With r²SCAN+rVV10, we obtain for Sn4Sb2P (R-3m, no. 166) a Sn 5s PDOS at EF (states/eV/Sn atom) of 0.097, a Sn 5p PDOS at EF (states/eV/Sn atom) of 0.17, a Sb 5s PDOS at EF (states/eV/Sb atom) of 0.019, a Sb 5p PDOS at EF (states/eV/Sb atom) of 0.31 and a P 3p PDOS at EF (states/eV/P atom) of 0.27.

With r²SCAN+rVV10, we obtain for intermetallic La6ZnBi2 (P-62m, no. 189) a La 5d PDOS at EF (states/eV/La atom) of 0.61, a La 4f PDOS at EF (states/eV/La atom) of 0.067, a Zn 3d PDOS at EF (states/eV/Zn atom) of 0.012, a Bi 6s PDOS at EF (states/eV/Bi atom) of 0.006 and a Bi 6p PDOS at EF (states/eV/Bi atom) of 0.16.